According to RPBE, Ta at the (21-31) twin boundary in hcp Ru (one solute atom per 0.93 nm²) (remark: only its sign in r2SCAN was checked against measurements) has a Rice-Wang change in work of separation per solute atom, solute at its most stable site on either fracture surface (negative if embrittling) of 0.02 eV.
At the RPBE level, S segregated to the coincidence interface between Cu(001) and TiN(001) (interfacial solute density of one atom per 0.83 nm², 13:9 surface cells in coincidence at 33.7°, TiN side strained by 1.5% and 1.5%) (remark: the same calculation in r2SCAN missed its lab check; an idealized interface, with no sites tried inside the TiN) shows a Rice-Wang change in work of separation per solute atom, solute on the Cu fracture surface (negative if embrittling) of -1.75 eV.